Computed values

When La4HfZrO10 [Amm2] is calculated with DFT-PBEsol, the onset of the high-absorption region (α ≥ 10/μm) is 4.769 eV, the power reflection coefficient at 589 nm is 13.17 %, the 589 nm refractive index is 2.139, the imaginary part of the refractive index at 589 nm is 0.000, the 193 nm refractive index is 2.291 and the imaginary part of the refractive index at 193 nm is 1.208.
We ran DFT-r2SCAN on AgGaSeSO8 [C2/m] (C2/m order with 100% unlike pairs) and found that its onset of the high-absorption region (α ≥ 10/μm) is 5.256 eV, its power reflection coefficient at 589 nm is 8.700 %, its 589 nm refractive index is 1.837, its imaginary part of the refractive index at 589 nm is 0.000, its 193 nm refractive index is 2.021 and its imaginary part of the refractive index at 193 nm is 0.365.
When ordered Ga<sub>0.8</sub>Al<sub>0.2</sub>P [I-4m2, tetragonal] (under an applied pressure of 3 GPa) is calculated with DD-r2SCANH, the onset of the high-absorption region (α ≥ 10/μm) is 3.741 eV, the power reflection coefficient at 589 nm is 26.05 %, the 589 nm refractive index is 3.085, the imaginary part of the refractive index at 589 nm is 0.000 and the imaginary part of the refractive index at 193 nm is 3.042.
We ran DFT-HSE06 on Cl<sub>2</sub>HgO<sub>2</sub>Pb<sub>2</sub> [C2/m, monoclinic] and found that its onset of the high-absorption region (α ≥ 10/μm) is 4.071 eV, its power reflection coefficient at 589 nm is 15.21 %, its 589 nm refractive index is 2.279, its imaginary part of the refractive index at 589 nm is 0.000, its 193 nm refractive index is 2.223 and its imaginary part of the refractive index at 193 nm is 1.268.
We ran r2SCAN+D3(BJ) on CH<sub>6</sub>N<sub>3</sub>O<sub>4</sub>Re [P-1, triclinic] (under an applied pressure of 2 GPa) and found that its onset of the high-absorption region (α ≥ 10/μm) is 4.522 eV, its power reflection coefficient at 589 nm is 11.00 %, its 589 nm refractive index is 1.992, its imaginary part of the refractive index at 589 nm is 0.000, its 193 nm refractive index is 2.076 and its imaginary part of the refractive index at 193 nm is 0.570.
When orthorhombic CsPbBr3 [Pnma] (-2.4% uniaxial strain along [010], other dimensions held) is calculated with MGGAC, the onset of the high-absorption region (α ≥ 10/μm) is 4.557 eV, the power reflection coefficient at 589 nm is 10.86 %, the 589 nm refractive index is 1.983, the imaginary part of the refractive index at 589 nm is 0.000, the 193 nm refractive index is 1.905 and the imaginary part of the refractive index at 193 nm is 1.306.
We ran DFT-PBEsol on Ge<sub>2</sub>O<sub>7</sub>Pb<sub>2</sub>Zn [P-42<sub>1</sub>m, tetragonal] (under an applied pressure of 6 GPa) and found that its onset of the high-absorption region (α ≥ 10/μm) is 3.590 eV, its power reflection coefficient at 589 nm is 15.80 %, its 589 nm refractive index is 2.319, its imaginary part of the refractive index at 589 nm is 0.003, its 193 nm refractive index is 2.121 and its imaginary part of the refractive index at 193 nm is 1.137.
We ran MGGAC on Br<sub>3</sub>Cs<sub>2</sub>IMg [Immm, orthorhombic] (under an applied pressure of 1.5 GPa) and found that its onset of the high-absorption region (α ≥ 10/μm) is 6.359 eV, its power reflection coefficient at 589 nm is 7.328 %, its 589 nm refractive index is 1.742, its imaginary part of the refractive index at 589 nm is 0.000, its 193 nm refractive index is 2.309 and its imaginary part of the refractive index at 193 nm is 0.177.